First-principles data

compound	symmetry	system	functional	formation enthalpy [eV]
tetragonal Ti2MoAl5	P4/mmm	neutral Mo antisite on the Ti site (Mo_Ti) (site 2 of 2), 32-site supercell, all Δμ = 0 relative to the elemental phases	PBEsol	0.4